Formula  Case  Theory  In 5p share of the extra electron's orbital in the relaxed anion [%]  In 5s share of the extra electron's orbital in the relaxed anion [%]  C 2p share of the extra electron's orbital in the relaxed anion [%]  H 1s share of the extra electron's orbital in the relaxed anion [%]  Share of the extra electron's orbital in the relaxed anion that lies outside the free atoms' occupied shells [%]  Root-mean-square radius of the extra electron's orbital in the relaxed anion [Å]
gaseous InMe2(AsH3)  name: (arsine)dimethylindium  ωB97M-V//ωB97X-D3(BJ)  34  32  18  5  6  2.3